Ga8 Se7 Te1 in P3m1, #156; r²SCAN+rVV10; directional harmonic mean hole mass ⟨1/m_h*⟩⁻¹ 0.286 m₀
tantalum(V) oxide (Ta2O5) in Pmm2, #25, +1.2% biaxial strain in the (001) plane; GGA-PBEsol; directional harmonic mean hole mass ⟨1/m_h*⟩⁻¹ 1.827 m₀; E_strained − E_unstrained 3.983 meV per atom; average in-plane stress (tensile positive) 4.614 GPa
Mo2Se3Te in P3m1, +0.8% biaxial strain in the (0001) plane; LDA; directional harmonic mean hole mass ⟨1/m_h*⟩⁻¹ 1.095 m₀
Sc4 Se1 Te5 in Cm, #8; vdW-DF-C09; directional harmonic mean hole mass ⟨1/m_h*⟩⁻¹ 0.462 m₀
C2 Si1 Ti1 in P-4m2, #115; r²SCAN+rVV10; directional harmonic mean hole mass ⟨1/m_h*⟩⁻¹ 1.224 m₀; G_H 69.98 GPa; Hill-averaged Young's modulus 187.5 GPa; elastic stiffness constant C11 378.6 GPa; elastic stiffness constant C12 64.46 GPa
Ir1 Nb1 S1 in Pmn2_1, #31; GGA-PBEsol; directional harmonic mean hole mass ⟨1/m_h*⟩⁻¹ 0.429 m₀
S1 Se1 Te4 Zn6 in C222, #21; MS2; directional harmonic mean hole mass ⟨1/m_h*⟩⁻¹ 0.234 m₀
K6 P1 Sb1 Te8 in Amm2, #38; r²SCAN; directional harmonic mean hole mass ⟨1/m_h*⟩⁻¹ 1.046 m₀
Ca1 Cd1 O4 Zn2 in Amm2, #38, -1.5% biaxial strain in the (010) plane; PBEsol+SOC; directional harmonic mean hole mass ⟨1/m_h*⟩⁻¹ 0.606 m₀
ZnSnO2 in P4mm; LDA (remark: doubtful); directional harmonic mean hole mass ⟨1/m_h*⟩⁻¹ 1.046 m₀
Pb3HgS3Se in Pm; GGA-PBE; directional harmonic mean hole mass ⟨1/m_h*⟩⁻¹ 0.302 m₀
N8 Si5 Zr1 in Pm, #6; GFN1-xTB (tight binding); directional harmonic mean hole mass ⟨1/m_h*⟩⁻¹ 2.107 m₀; G_H 52.47 GPa; Hill-averaged Young's modulus 141.3 GPa; Poisson's ratio from the Hill-averaged bulk and shear moduli 0.346; v_L (polycrystal) 8.111 km/s